## LaMn₃Ge₂ [P6₃/mmc, no. 194], (10-10) surface, 7.0-Å-thick slab
PBEsol results
remark: doubtful
vacuum work function: 3.42 eV

## AlB2-type tantalum diboride, (10-11) surface, 12.4-Å-thick slab
r2SCAN results
vacuum work function: 4.39 eV
lab value: TaB2 (P6/mmm): work function = 4.09 eV (298 K)